crystal	space group	system	functional	remark	result
NaAgSc2Te2Se2	P4/mmm	Zn substituting for Ag, 1 in 4	optB86b-vdW	-	D(E) averaged from about 0.4 eV below to about 0.4 eV above E_F 0.278 states/eV per atom
TiV7Al4C4	Pm	Nb substituting for V (site 7 of 7), 7.14% Nb	r²SCAN	-	D(E) averaged from about 0.4 eV below to about 0.4 eV above E_F 0.503 states/eV per atom
NbSb2O7F	Cmmm	-	GGA-PBE	doubtful	D(E) averaged from about 0.4 eV below to about 0.4 eV above E_F 0.054 states/eV per atom
LiCdC12	P6/mmm	In substituting for Cd, 1 in 4	vdW-DF-cx	-	D(E) averaged from about 0.4 eV below to about 0.4 eV above E_F 0.172 states/eV per atom
Zr4CN3	#166	Sc_Zr (next to 3 C and 3 N), 1 in 16	r2SCAN+rVV10	-	D(E) averaged from about 0.4 eV below to about 0.4 eV above E_F 0.253 states/eV per atom
ZrTiInC (zirconium titanium indium carbide)	#187	vanadium substituting for Ti, 25% V	r²SCAN	-	D(E) averaged from about 0.4 eV below to about 0.4 eV above E_F 0.371 states/eV per atom
ordered Cs0.75K0.25	#225	-	r²SCAN	-	D(E) averaged from about 0.4 eV below to about 0.4 eV above E_F 1.025 states/eV per atom; alloy formation energy referenced to the Im-3m phases of cesium and potassium 2.393 meV atom⁻¹
Ti2VCN2	#156	-	r²SCAN	-	D(E) averaged from about 0.4 eV below to about 0.4 eV above E_F 0.444 states/eV per atom